4H-SiC, complex of C on the Si site and vanadium replacing Si, 4H polytype, charge 0, spin 1/2, on the quasi-cubic site of Si and the quasi-cubic site of Si, about C1 symmetry by DD-PBE0 on HSE06 geometries -> summed spin population Σρ(C) -0.04 electrons, summed spin population Σρ(Si) 0.06 electrons, summed spin population Σρ(V) 0.98 electrons
cubic diamond (C), substitutional Li dopant, charge -1, spin 1, about Cs symmetry by HSE06 -> summed spin population Σρ(C) 1.81 electrons, summed spin population Σρ(Li) 0.19 electrons